We ran r²SCAN on Sr2ZrPbO6 (space group P21/c) and found that its volume is 14.3 Å³ per atom.

We ran GGA-PBEsol on LiKO (space group Cmce) and found that its volume is 14.5 Å³ per atom.

We ran r2SCAN+D3(BJ) on NbV2SiC4 (space group P3m1) and found that its volume is 11.6 Å³ per atom.

When Pd2HfAg (space group P4/mmm) is calculated with GGA-PBEsol, the volume is 16.5 Å³ per atom.